Q: What does revPBE give for CeNiC2 (Amm2)?
A: The volume is 13.3 Å³ per atom.